Simulation summary

We ran HSE06+BSE on delafossite CuAlO2 (space group R-3m) (-2% biaxial strain in the (11-20) plane) and found that its binding energy of the lowest Q = 0 exciton is 0.518 eV, its lowest optically allowed excitonic transition energy is 3.585 eV and its refractive index n at 589 nm with electron-hole interaction is 2.467.
When RbC$_2$O$_2$ (space group C2/m) is calculated with HSE06+BSE, the binding energy of the lowest Q = 0 exciton is 3.191 eV.
When unstrained CeO2 (fluorite, Fm-3m) is measured, the refractive index is 2.2 (infrared). When ceria (cerium(IV) oxide) (space group Fm$\bar{3}$m) (-0.75% uniaxial strain along [001]) is calculated with HSE06+BSE (remark: doubtful), the binding energy of the lowest Q = 0 exciton is 0.420 eV, the lowest optically allowed excitonic transition energy is 3.245 eV and the refractive index n at 589 nm with electron-hole interaction is 2.723.
When K$_2$MgH$_3$F (space group Immm) (at 3 GPa) is calculated with HSE06+BSE, the binding energy of the lowest Q = 0 exciton is 0.812 eV, the lowest optically allowed excitonic transition energy is 4.402 eV and the refractive index n at 589 nm with electron-hole interaction is 1.882.
When Na2TlInF6 (space group R3) (+4.5% shear strain between [0001] and [11-20]) is calculated with HSE06+BSE, the binding energy of the lowest Q = 0 exciton is 1.288 eV, the lowest optically allowed excitonic transition energy is 4.179 eV and the refractive index n at 589 nm with electron-hole interaction is 1.742.
We ran HSE06+BSE on CaNbSbO$_6$ (space group Cm) and found that its binding energy of the lowest Q = 0 exciton is 0.944 eV, its lowest optically allowed excitonic transition energy is 3.719 eV and its refractive index n at 589 nm with electron-hole interaction is 2.071.
As measured, unstrained ThO2 (Fm-3m) has a refractive index of 2.07 (single crystal, at 589.3 nm). We ran HSE06+BSE on thorianite (thorium oxide) (-1.5% uniaxial strain along [111]) (remark: doubtful) and found that its binding energy of the lowest Q = 0 exciton is 0.513 eV and its refractive index n at 589 nm with electron-hole interaction is 2.185.
When Na$_2$MgGeSe$_4$ (space group I$\bar{4}$) (at 1 GPa) is calculated with HSE06+BSE, the binding energy of the lowest Q = 0 exciton is 0.580 eV.